[r²SCAN] SrAuAg2 (No. 160), (11-20) surface, film 7.0 angstroms in thickness: average DOS within approximately ±0.2 eV of the Fermi level = 0.347 states/eV per atom
[HISS] CaCo2Si2, film, in (100) orientation,, thickness t ≈ 10 Å: average DOS within approximately ±0.2 eV of the Fermi level = 0.282 states/eV per atom
[BEEF-vdW] Co2Pt, (110) film, about 7 Å thick ({100} on the underlying cubic axes): average DOS within approximately ±0.2 eV of the Fermi level = 1.197 states/eV per atom, spin polarization near EF = -67.28 %, maximum local spin moment = 1.929 Bohr magnetons
[HSE] PtB (P-3m1), (11-20) surface, 9.2 Å film: average DOS within approximately ±0.2 eV of the Fermi level = 0.193 states/eV per atom
[GGA-PBEsol] Sc4SiSe3 (I4/mmm), (100) surface, 13.5 Å film: average DOS within approximately ±0.2 eV of the Fermi level = 0.440 states/eV per atom
[r2SCAN+D3(BJ)] IrAl3 (P42/mnm), (100) surface, 9.8 Å film: average DOS within approximately ±0.2 eV of the Fermi level = 0.388 states/eV per atom
[r²SCAN] Ir2Ni (No. 71), (100) surface, film 12.1 angstroms in thickness: average DOS within approximately ±0.2 eV of the Fermi level = 1.279 states/eV per atom
[GGA-PBEsol] SrNiCu2 (R3m), (11-20) surface, 10.3 Å film: average DOS within approximately ±0.2 eV of the Fermi level = 0.525 states/eV per atom
[GGA-PBEsol] rock-salt InAs (Fm-3m), (110) surface, 12.0 Å film: average DOS within approximately ±0.2 eV of the Fermi level = 0.553 states/eV per atom
[HSE] ScNiGa2 (No. 63), (001) surface, film 6.4 angstroms in thickness: average DOS within approximately ±0.2 eV of the Fermi level = 0.541 states/eV per atom
[HSE] Mo3RuCo2Si3 (No. 156), (11-20) surface, film 3.9 angstroms in thickness: average DOS within approximately ±0.2 eV of the Fermi level = 0.483 states/eV per atom
[DFT-LDA] PtAl4Ge (No. 123), (101) surface, film 6.9 angstroms in thickness: average DOS within approximately ±0.2 eV of the Fermi level = 0.262 states/eV per atom
[SG4] Ta4W3Mo4 (C2/m), (100) surface, 14.3 Å film: average DOS within approximately ±0.2 eV of the Fermi level = 0.789 states/eV per atom
[GGA-PBEsol] TiNiSi-type TiPtGe, (010) surface, film 5.8 angstroms in thickness: average DOS within approximately ±0.2 eV of the Fermi level = 1.061 states/eV per atom
[DFT-LDA] ZrAg2In (Fm-3m), (110) surface, 9.5 Å film: average DOS within approximately ±0.2 eV of the Fermi level = 0.686 states/eV per atom
[r2SCAN+SOC] Zr3Nb2N5 (No. 12): average DOS within approximately ±0.2 eV of the Fermi level = 0.305 states/eV per atom
[DFT-LDA] V2CS (No. 166), (11-20) surface, film 4.6 angstroms in thickness: average DOS within approximately ±0.2 eV of the Fermi level = 0.781 states/eV per atom
[vdW-DF3-opt2] CaRu2GeAs (I4mm): average DOS within approximately ±0.2 eV of the Fermi level = 0.544 states/eV per atom
[HSE] Sc2PtSn (No. 11), (010) surface, film 8.8 angstroms in thickness: average DOS within approximately ±0.2 eV of the Fermi level = 0.295 states/eV per atom
[rev-vdW-DF2] Pd4Ag (No. 71): average DOS within approximately ±0.2 eV of the Fermi level = 1.735 states/eV per atom
[GGA-PBEsol] MoFe4 (No. 87), (100) surface, film 9.6 angstroms in thickness: average DOS within approximately ±0.2 eV of the Fermi level = 0.982 states/eV per atom, spin polarization near EF = -13.26 %, maximum local spin moment = 2.679 Bohr magnetons
[DFT-LDA] LaIn, film, in (110) orientation,, thickness t ≈ 14 Å: average DOS within approximately ±0.2 eV of the Fermi level = 0.885 states/eV per atom
[GGA-PBEsol] ScPtIn2 (No. 139) (remark: doubtful): average DOS within approximately ±0.2 eV of the Fermi level = 0.522 states/eV per atom
[DFT-LDA] IrCo4 (No. 139), (001) surface, film 8.5 angstroms in thickness: average DOS within approximately ±0.2 eV of the Fermi level = 1.675 states/eV per atom, spin polarization near EF = -33.31 %, maximum local spin moment = 1.796 Bohr magnetons